Simulation summary

* NbSi (Pnma): r2SCAN V/N 15.4 Å3/atom
* MoIr7 (Fm-3m): r2SCAN magnetic moment per atom 0.00 μB/atom
* AgIn3As2S2 (P-4m2): r2SCAN+rVV10 bulk modulus B_0 61 GPa
* SRO327 (Sr3Ru2O7) (I4/mmm): r2SCAN+DMFT at 600 K DMFT magnetic-ion character of the band-edge states (lesser of the two edge values, 0 if there is no gap or a broad band defines it) 0.00 %
* Bi5Ir2O12 (C2/m): r2SCAN magnetic moment per atom 0.00 μB/atom
* K3AuSn4 (Pmmn): HSE06 calculated minimum direct band gap 0.95 eV, calculated E_gap with SO coupling 0.81 eV
* CaNi4O6 (Cmcm): r2SCAN V/N 9.7 Å3/atom
* Mg2GeSiN4 (Pmn2_1): r2SCAN V/N 11.1 Å3/atom
* WAl6Ge (P312): the RPA on formation and cohesion (on r2SCAN's orbitals) RPA formation energy -0.017 eV atom⁻¹, cohesive energy in the random-phase approximation 3.97 eV atom⁻¹
* CuC2N2H10Cl4 (P2_1/c): r2SCAN+rVV10 maximum magnetic moment on an individual atom 0.58 μ_B, μ_0M_s 0.00 T, min(E_non-FM) − E_FM -5 meV per magnetic atom
* CuSi2P3 (Cc): HSE06 calculated bandgap 0.98 eV
* CaPbTi2O6 (Amm2): r2SCAN density 5.72 g/cm3, formation energy ΔE_cp relative to the most competing phases 13 meV per atom, E_coh 6.11 eV atom⁻¹
* TbRhO3 (Pnma): r2SCAN+U density 8.97 g/cm3, formation energy ΔE_cp relative to the most competing phases -57 meV per atom
* Ga2GeSe (I-42d): PBEsol magnetic moment per atom 0.00 μB/atom
* Al5Sb3Te3 (Pmm2): r2SCAN magnetic moment per atom 0.00 μB/atom
* SmFe2H6 (R3m): r2SCAN density 6.44 g/cm3